Q: What does r²SCAN give for SrAuScS3 (P21/m)?
A: The DOS at E_F is 0.021 per eV per atom.

Q: What does r²SCAN give for InPdCa₄ (C2/c)?
A: The bare conduction-electron plasma energy E_p is 2.58 eV, the lowest principal unscreened plasma frequency is 2.38 eV, the ħω of the lowest plasmon is 9.71 eV, the negative of the ratio of the real to the imaginary part of the permittivity at 633 nm is 0.94, the solar energy absorption of an opaque layer is 36 % and the T_lum (film thickness 10 nm) is 44 %.

Q: What does r²SCAN give for Fe₃V₂Ta (P4/mmm)?
A: The density of states at the Fermi level with spin-orbit coupling is 0.69 per eV per atom and the cohesive energy E_c including the spin-orbit interaction is 5.14 eV/atom.

Task: estimate the r²SCAN result for Zr₄AsP₂ (Cmcm).
Answer: optical absorption per unit volume of a small spherical particle in water between 400 and 700 nm 18 μm²/μm³ and optical absorption per unit volume of a small spherical particle in water between 700 and 1350 nm 5.8 μm²/μm³

Task: estimate the r2SCAN+rVV10 result for Y₄AsTe₂S (P2/m).
Answer: Y–S nearest-neighbor distance 2.78 Å, Y–As nearest-neighbor distance 2.82 Å and Y–Te nearest-neighbor distance 3.10 Å

Task: estimate the r2SCAN+rVV10 result for C₂₄H₄₈N₂O₂ (P-1).
Answer: hole effective mass along a 23 m₀

Q: What does r2SCAN+U+rVV10 give for PdCuTlCl₅ (C2/c)?
A: The mean atoms-in-molecules (AIM) charge on Tl is 0.77 e, the mean atoms-in-molecules (AIM) charge on Cu is 0.74 e, the mean atoms-in-molecules (AIM) charge on Pd is 0.89 e and the mean atoms-in-molecules (AIM) charge on Cl is -0.48 e.

Task: estimate the r²SCAN result for Zn₈Hf (I4/mmm).
Answer: computed SOC-corrected band gap 0.00 eV